DFT results

| Crystal | Symmetry | System | Method | Result |
|---|---|---|---|---|
| Pt3Se4Te2 | P3m1 | +1.6% uniaxial strain along [11-20], other dimensions held | DFT-LDA | DOS near EF (about ±0.2 eV) 0.344 states/eV per atom |
| ScTiP2 | No. 166 | - | r²SCAN | DOS near EF (about ±0.2 eV) 0.512 states/eV per atom; avg. Fermi velocity vF 4.386 10⁵ m/s |